a freestanding ZrO₂ membrane with (011) faces and 8 cation layers, derived from the polar oIII polymorph (Pca2_1) (polar axis ∥ c, 1×2 cell (76 Å²), F⁻ added on the (+) face and O→F substitution on the (−) face, 1 each per cell) was studied in one-shot HSE06 on r²SCAN+rVV10 orbitals and geometries (remark: not checked against measurements; the bare film is only metastable; it may have no barrier to the lower form; only metastable), where its change in ionisation energy from the bare film (from the bulk band edge, mean of both faces) equals 1.12 eV.
a freestanding HfO₂ membrane with (010) faces and 6 cation layers, derived from the polar oIII polymorph (Pca2_1) (polarization along c, NH₃ adsorbed on both sides, 2 per side per 26 Å² surface cell) was studied in HSE06 on r²SCAN+rVV10 geometries (remark: not checked against measurements; the bare film is only metastable; sensitive to the arrangement of H), where its change in ionisation energy from the bare film (from the bulk band edge, mean of both faces) equals -3.41 eV.